DFT results

Crystal	System	Theory	⁶⁹Ga nuclear quadrupole coupling eQV_zz/h [MHz]	Spin-up minus spin-down electron count in the atom's Voronoi cell [electrons]
α-gallium nitride	(Fe_Ga + V_Ga) complex, charge -2, spin 3, about C1 symmetry, nucleus: Ga with 4 N at 1.92 to 1.96 Å, 4.5 Å from the atom with the most spin	DD-PBE0 on HSE06 geometries	13.6	-0.004